Calculated properties

PBEsol predicts that monoclinic ordered Hg$_{0.5}$Zn$_{0.5}$SnTe$_2$ in C2/m has a density of states within about 0.2 eV of the Fermi energy of 0.382 states/eV per atom.
HSE06 predicts that hexagonal close-packed Ir (+3.6% biaxial strain in the (11-20) plane) has a density of states within about 0.2 eV of the Fermi energy of 1.020 states/eV per atom, an average Fermi velocity of 6.226 10⁵ m/s, an E(ε) − E(0) of 81.31 meV atom⁻¹ and a ⟨σ$_∥$⟩ (tension positive) of 24.14 GPa.
WC gives Zr3AuZn2 in P4/mmm a density of states within about 0.2 eV of the Fermi energy of 0.721 states/eV per atom.
HSE12 predicts that B19 TiPd in Pmma (+1.2% biaxial strain in the (100) plane) has a density of states within about 0.2 eV of the Fermi energy of 0.668 states/eV per atom, an average Fermi velocity of 4.153 10⁵ m/s, an E(ε) − E(0) of 3.308 meV atom⁻¹ and a ⟨σ$_∥$⟩ (tension positive) of 2.752 GPa.